| compound | case | theory | remark | result |
|---|---|---|---|---|
| α-cristobalite SiO2(101) with 4.9 single silanols per nm² | reaction O-WF5* + H2 → O-WHF4* + HF (co-reactant's ligand exchange; following O-H* + WF6 → O-WF5* + HF; the grafted W is bonded to one O of the surface), 1.63 nm² cell | ωB97M-V//r2SCAN+rVV10 | r2SCAN+rVV10 missed its lab check on barriers | energy barrier measured from the adsorbed state 1.80 eV; ETS relative to separated reactants 1.71 eV; reverse barrier height with respect to the products in their adsorbed state 0.93 eV; overall activation energy, largest rise from any state to a later one, with desorption included 1.80 eV |
| F-terminated Ge(100)-(2×1) (one F per dimer atom) | etch step (*Ge)2(*GeF)GeF + NH3(g) → (*Ge)2(*GeF)Ge(NH2) + HF(g) (NH3 replacing F), cell area 1.28 nm² | r2SCAN+rVV10 | this method missed its lab check on barriers; a lower path may exist | activation energy Ea with respect to the adsorbed reactant state 0.45 eV; TS energy relative to isolated reactants -0.49 eV; ΔE‡_rev (from an intermediate) 0.20 eV; overall activation energy (maximum energy rise from any state to any later state, desorption included) 1.18 eV |
| H-terminated Si(100)-(2×1) (one H per dimer atom) | etch step (*Si)2(*SiH)Si• + CH3Cl(g) → (*Si)2(*SiH)SiCl + CH3(g) (the dangling bond taking Cl from CH3Cl), cell area 1.18 nm² | RPBE//r2SCAN+rVV10 | r2SCAN+rVV10 missed its lab check on barriers; semilocal DFT tends to lower or remove radicals' barriers | activation energy Ea with respect to the adsorbed reactant state 0.19 eV; TS energy relative to isolated reactants 0.35 eV; energy barrier for the back reaction from the adsorbed product complex 0.62 eV; overall activation energy (maximum energy rise from any state to any later state, desorption included) 0.35 eV |